The (11-20) surface plane of Be2Se5Zn3 (R3m) (5.8 Å thick layer) was studied in sX-LDA, where its ionization energy equals 6.60 eV.

The (110) surface plane of Br5Na2Tl3 (C2/m) (8.4 Å thick layer) was studied in r2SCAN+SOC, where its ionization energy equals 5.84 eV.

The (10-11) surface plane of yttrium scandate (R-3) (9.1 Å thick layer) was studied in HSE03+SOC, where its ionization energy equals 5.29 eV.

A sheet of Bi2Sb4S4Te5 (Cm) (1 layer) was studied in r2SCAN+rVV10, where its ionization energy equals 5.31 eV.